r2SCAN+rVV10 gives BaBe(OH)4 (P-1) a bulk modulus B of 52 GPa.
r2SCAN gives Mg2RuZn (Fm-3m) a bulk modulus B of 97 GPa.
PBE predicts that TiCuAl (Cmcm) has a bulk modulus B of 123 GPa.
r2SCAN predicts that EuIrGa2 (Cmcm) has a bulk modulus B of 72 GPa.
r2SCAN+U predicts that NiPtCl6 (R-3) has a bulk modulus B of 44 GPa.
r2SCAN+rVV10 gives KAgO2 (Cmcm) a bulk modulus B of 39 GPa.
r2SCAN predicts that NiB (P213) has a bulk modulus B of 255 GPa.
r2SCAN predicts that Ti2VAl (Fm-3m) has a bulk modulus B of 120 GPa.
r2SCAN gives CaPtGe3 (I4mm) a bulk modulus B of 93 GPa.
r2SCAN predicts that Sc3CuAu2In3 (P-62m) has a bulk modulus B of 102 GPa.
PBE gives W7Ir11Zn2 (Pmm2) a bulk modulus B of 301 GPa.
r2SCAN+rVV10 gives TlLaThS4 (I212121) a bulk modulus B of 73 GPa.